Computed values

lanthanum gadolinium tantalum oxide (LaGdTa2O8) [No. 2], periodic 2/2 multilayer
functional: DFT-PBEsol
volume: 13.0 Å³/atom

chalcopyrite MgGeAs2
functional: DFT-PBEsol
electron effective mass: 0.07 m_e

TiVB2 [Amm2], 3 + 3 superlattice
functional: DFT-r2SCAN
density of states within about 0.4 eV of the Fermi level: 0.442 states/eV per atom

W
functional: OFR2
density of states within about 0.4 eV of the Fermi level: 0.472 states/eV per atom

intermetallic W2IrPt [No. 25], periodic 3/3 multilayer
functional: r2SCAN-L
remark: doubtful: it includes the strain energy of another functional's geometry
formation energy: -0.23 eV/atom

CuHg2BSe4 [No. 82]
functional: MACE-MPA-0+D3(BJ) (machine-learned potential)
shear modulus (Hill average): 17.33 GPa
Young's modulus (Hill average): 47.75 GPa
elastic constant C11: 86.13 GPa
elastic constant C12: 62.01 GPa
elastic constant C13: 58.17 GPa
elastic constant C33: 66.89 GPa

Pt4CuAuIn2 [P4/mmm], 1 + 1 superlattice
functional: TPSS
calculated band gap: 0.00 eV

rubidium copper gold carbide (Rb2CuAuC4) [No. 123], periodic 1/1 multilayer
functional: DFT-r2SCAN
remark: doubtful: two programs disagree under PBEsol
refractive index at 589 nm: 2.462
extinction coefficient at 589 nm: 0.014

ordered Hf2Zr0.5Ti0.5N [No. 65], periodic 2/2 multilayer
functional: r2SCAN+SOC
remark: doubtful: it includes the strain energy of another functional's geometry
formation energy: -0.97 eV/atom

ordered TiNiSi0.5Ge0.5 [No. 11], periodic 2/2 multilayer
functional: DFT-r2SCAN
density: 6.515 g/cm³
mean distance to the nearest neighbour: 2.405 Å
lattice constant a: 6.180 Å
lattice constant b: 3.678 Å
lattice constant c: 7.039 Å
β of the conventional cell: 90.52 °

Ti2Co2SiGe [P21/m], 2 + 2 superlattice
functional: DFT (LDA)
calculated band gap: 0.00 eV

BSe, 2D form, double layer, interlayer rotation 180°, Se–Se eclipsed across the interface
functional: HSE06+D3
calculated smallest direct gap: 4.060 eV
binding energy of the two layers: 0.171 J/m²

BaSnN2 [I-42d]
functional: GLLB-SC
hole mass (harmonic mean over directions): 1.569 m_e

intermetallic Mg5Y [No. 65]
functional: DFT-HSE06
remark: doubtful: it includes the strain energy of another functional's geometry
formation energy: -0.06 eV/atom

InSeH [No. 6]
functional: HSE06+D3
volume: 25.2 Å³/atom

InBiTeSe [No. 160], periodic 1/1 multilayer
functional: PET-OMAD-S+D3(BJ) (machine-learned potential)
elastic Debye temperature: 161.0 K

strontium lithium copper oxide (SrLiCuO2) [No. 74], periodic 1/1 multilayer
functional: DFT-HSE06
remark: doubtful: two programs disagree under PBEsol
electron effective mass: 0.91 m_e

Ba2MgCu3Sb2P2 [No. 25], periodic 1/1 multilayer
functional: TASK
density of states within about 0.4 eV of the Fermi level: 0.142 states/eV per atom

Ti2CoAl2 [I4mm]
functional: MACE-MPA-0 (machine-learned potential)
volume: 14.7 Å³/atom

ordered Ga0.5Al0.5Se0.5S0.5, 2D form, bilayer, parallel stacking, Se over Se
functional: HSE06+D3
calculated band gap: 2.30 eV

LaAuInGa2 [Imm2]
functional: optPBE-vdW
calculated band gap: 0.00 eV

intermetallic NiRuAl3 [No. 67], periodic 2/2 multilayer
functional: DFT (LDA)
remark: doubtful: it includes the strain energy of another functional's geometry
formation energy: -0.61 eV/atom

intermetallic TaVIr2 [No. 123], periodic 4/4 multilayer
functional: vdW-DF-C09
density of states within about 0.4 eV of the Fermi level: 0.947 states/eV per atom

ordered CsZnAs0.5P0.5 [No. 164], periodic 2/2 multilayer
functional: r2SCANh
calculated band gap: 1.08 eV